Compound, Space group, Method, Cell volume per atom [Å³/atom]
Ag₂PbSe₂, P3̄m1, LDA, 23.3
ordered ZnS₀.₈Se₀.₂, R3m, HSE03, 20.6
Sc2B3C, Imm2, r²SCAN, 9.5
BaMg₂N₂, P3̄m1, MS-B86bl, 16.0